Calculated properties

| Crystal | Symmetry | System | Functional | Remark | Result |
|---|---|---|---|---|---|
| tetragonal Mn3Co4Al | I4/mmm, #139 | neutral Mn on the Co site, 32-atom cell | r2SCAN | - | average DOS within approximately ±0.4 eV of the Fermi level 0.682 states/eV per atom; spin polarization near the Fermi level 51.46 %; total spin magnetic moment of the cell 52.13 Bohr magnetons; maximum site-projected spin moment 3.469 Bohr magnetons |
| tetragonal Rh5AuIn4 | P4/mmm, #123 | neutral Rh on the Au site, 40-atom cell | N12 | - | average DOS within approximately ±0.4 eV of the Fermi level 0.648 states/eV per atom |
| Ti2MoCo2IrSi3 | Pm | - | TM | - | average DOS within approximately ±0.4 eV of the Fermi level 0.736 states/eV per atom |
| hexagonal W2N3 | P63/mmc, #194 | O on the N site (3-fold site), 1 in 24 | r2SCAN | - | average DOS within approximately ±0.4 eV of the Fermi level 0.328 states/eV per atom |
| trigonal HfPd2P2 | P-3m1, #164 | neutral Hf on the P site, 30-atom cell | r2SCAN | - | average DOS within approximately ±0.4 eV of the Fermi level 0.455 states/eV per atom |
| monoclinic LaAg8Zn4 | C2/m, #12 | - | r2SCAN | - | average DOS within approximately ±0.4 eV of the Fermi level 0.392 states/eV per atom |
| orthorhombic Mn2FePd3Ni6 | Amm2, #38 | neutral missing Mn atom (next to 7 Ni and 5 Pd), 24-atom cell | r2SCAN+rVV10 | - | average DOS within approximately ±0.4 eV of the Fermi level 0.656 states/eV per atom; spin polarization near the Fermi level -54.83 %; total spin magnetic moment of the cell 28.05 Bohr magnetons; maximum site-projected spin moment 3.867 Bohr magnetons |
| orthorhombic TiP4 | Cmmm, #65 | - | r2SCAN | - | average DOS within approximately ±0.4 eV of the Fermi level 0.423 states/eV per atom; arithmetic mean of the Voigt and Reuss shear moduli 67.72 GPa; Hill Young's modulus E_H 167.2 GPa; Poisson's ratio from the Hill-averaged bulk and shear moduli 0.234; polycrystalline longitudinal sound velocity 7.460 km/s; polycrystalline transverse sound velocity 4.394 km/s |
| MnCo6P4 | P-6m2 | neutral Co vacancy (11-fold site), 33-atom cell | r2SCAN | - | average DOS within approximately ±0.4 eV of the Fermi level 0.456 states/eV per atom; spin polarization near the Fermi level -20.98 %; total spin magnetic moment of the cell 14.6 Bohr magnetons; maximum site-projected spin moment 3.956 Bohr magnetons |
| 2H-NbSe2 | - | Zr on the Nb site, 1 in 8 | r2SCAN | doubtful: the cells may differ in a second way, such as a distortion that only some of them made, so their differences needn't come from the stated change | average DOS within approximately ±0.4 eV of the Fermi level 0.601 states/eV per atom |
| Y3Pd2In3 | P31m | - | r2SCAN+rVV10+SOC | - | average DOS within approximately ±0.4 eV of the Fermi level 0.544 states/eV per atom |
| Mo2CrRuN4 | P-3m1 | Cl substituting for N (next to 3 Mo and 3 Ru), 1 in 16 | HISS | - | average DOS within approximately ±0.4 eV of the Fermi level 0.208 states/eV per atom; spin polarization near the Fermi level -22.45 %; total spin magnetic moment of the cell 5.694 Bohr magnetons; maximum site-projected spin moment 2.961 Bohr magnetons |
| Zr2InN | P63/mmc | Cd substituting for In, 1 in 8 | HSEsol | - | average DOS within approximately ±0.4 eV of the Fermi level 0.320 states/eV per atom |
| rhombohedral SrNiCuGa | R3m, #160 | Zn on the Cu site, 1 in 8 | PBEsol | - | average DOS within approximately ±0.4 eV of the Fermi level 0.544 states/eV per atom |
| orthorhombic Sr4MoAlO8 | Cmmm, #65 | neutral Al interstitial, 28-atom cell | r2SCAN | - | average DOS within approximately ±0.4 eV of the Fermi level 0.086 states/eV per atom; spin polarization near the Fermi level 100 %; total spin magnetic moment of the cell 5 Bohr magnetons |
| PtCu3 | Pm-3m | Pb substituting for Cu, 1 in 24 | HSE06 | - | average DOS within approximately ±0.4 eV of the Fermi level 0.186 states/eV per atom |
| tetragonal BaYB12 | P4/mmm, #123 | O on the B site (site 1 of 3), 1 in 24 | MN15-L | - | average DOS within approximately ±0.4 eV of the Fermi level 0.069 states/eV per atom |
| WVS3Se | P3m1 | P substituting for S (site 1 of 6), 1 in 18 | rVV10 | - | average DOS within approximately ±0.4 eV of the Fermi level 0.355 states/eV per atom; spin polarization near the Fermi level -26.11 %; total spin magnetic moment of the cell 5.13 Bohr magnetons; maximum site-projected spin moment 0.803 Bohr magnetons |
| tetragonal CaZr2Pd9 | P4/mmm, #123 | Ta on the Zr site, 1 in 4 | HSE06 | - | average DOS within approximately ±0.4 eV of the Fermi level 0.174 states/eV per atom |
| tetragonal LaRhAl4Si2 | P4/mmm, #123 | - | HISS+SOC | - | average DOS within approximately ±0.4 eV of the Fermi level 0.224 states/eV per atom |
| cubic MgNiH3 | Pm-3m, #221 | - | HSE06 | - | average DOS within approximately ±0.4 eV of the Fermi level 0.100 states/eV per atom |
| tetragonal Mg5GaSn | P4/mmm, #123 | Zn on the Ga site, 1 in 8 | LDA | doubtful | average DOS within approximately ±0.4 eV of the Fermi level 0.281 states/eV per atom |
| Nb2MoSe6 | P-1 | neutral Nb interstitial, 36-atom cell | rVV10 | - | average DOS within approximately ±0.4 eV of the Fermi level 0.406 states/eV per atom |
| gersdorffite-P213 (NiAsS) | - | - | HISS | - | average DOS within approximately ±0.4 eV of the Fermi level 0.383 states/eV per atom |
| triclinic CsNiAs | P-1, #2 | - | PBEsol | - | average DOS within approximately ±0.4 eV of the Fermi level 0.594 states/eV per atom |
| hexagonal TiNi2Al | P63/mmc, #194 | neutral missing Ti atom, 32-atom cell | HISS | - | average DOS within approximately ±0.4 eV of the Fermi level 0.495 states/eV per atom |
| Mn4Al3GaGe4 | I4mm | - | PBEsol | - | average DOS within approximately ±0.4 eV of the Fermi level 0.545 states/eV per atom; spin polarization near the Fermi level -41.37 %; arithmetic mean of the Voigt and Reuss shear moduli 67.11 GPa; Hill Young's modulus E_H 173.2 GPa; highest Γ-point phonon frequency of the simulation cell 349.1 cm-1; maximum site-projected spin moment 1.716 Bohr magnetons |
| orthorhombic NbPd2 | Immm, #71 | Cd on the Pd site, 1 in 18 | PBEsol | - | average DOS within approximately ±0.4 eV of the Fermi level 0.611 states/eV per atom |
| tetragonal CeZn2Al2 | I4/mmm, #139 | Ag on the Zn site, 1 in 10 | PBEsol | - | average DOS within approximately ±0.4 eV of the Fermi level 2.140 states/eV per atom; maximum site-projected spin moment 0.583 Bohr magnetons |
| La3ScZn4 | P4/mmm | - | HSE06 | - | average DOS within approximately ±0.4 eV of the Fermi level 0.841 states/eV per atom |
| trigonal ordered Sn0.6Ge0.4Se2 | P-3m1, #164 | - | HSE06 | - | average DOS within approximately ±0.4 eV of the Fermi level 0.167 states/eV per atom |
| Pd3Ni5Ge4 | Pm | Cu substituting for Pd (site 1 of 3), 1 in 6 | PBEsol | - | average DOS within approximately ±0.4 eV of the Fermi level 0.486 states/eV per atom |